Computed values

compound, space group, case, method, remark, result
epsilon-TiH2(101) slab, -, 5.1 Å thick film, LDA (VWN), -, density of states within about 0.2 eV of the Fermi energy 0.730 states/eV per atom
Sc2InGaN4, I4/mmm, "Ti substituting for Ga, 1 in 4", DFT (PBE), -, substitutional energy -3.5 eV
CrB4(110) slab, Immm, 9.7 Å thick film, DFT (PBEsol), doubtful, surface formation energy 2.7 J m-2
AlGaPBr, -, sheet, PBEsol+SOC, -, conduction band minimum below the vacuum level 4.9 eV
Cu3In2AlO6, C2/m, -, PBE+U+D3(BJ), -, electron effective mass m* 0.43 m₀
NaCl-type SnSe(110) slab, -, 14.7 Å thick film, r2SCAN+rVV10, doubtful: it includes the strain energy of another functional's geometry, surface formation energy 0.5 J m-2
ScAlN2, Cmmm, "neutral N vacancy (next to 2 Al and 4 Sc), under +1.6% of biaxial strain in the (110) plane ({100} on the underlying cubic axes), 32-atom cell", DFT-LDA, -, calculated largest energy gap near the Fermi level 0.254 eV; calculated HOMO-LUMO energy gap ΔE_HL 0.000 eV
GaAlN2, P3m1, "P_N (next to 3 Al and 1 Ga), 1 in every 18 substituted", r2SCAN meta-GGA, doubtful: it includes the strain energy of another functional's geometry, substitutional energy 3.5 eV
chalcopyrite AgAlS2, -, -, r2SCAN meta-GGA, doubtful: it includes the strain energy of another functional's geometry, formation energy from the elements -0.9 eV/atom
Pb2SSe(100) slab, P4/nmm, 8.6 Å thick film, PW91, -, conduction band minimum below the vacuum level 3.5 eV
InP, -, "(110) slab, ~10 Å thick, outermost P replaced by As", DFT (PBEsol), -, calculated bandgap energy 0.9 eV
MgZn2O3, Cmc21, "Ga substituting for Zn (site 2 of 2), 1 in 8", r2SCAN+rVV10, doubtful: it includes the strain energy of another functional's geometry, substitutional energy 0.3 eV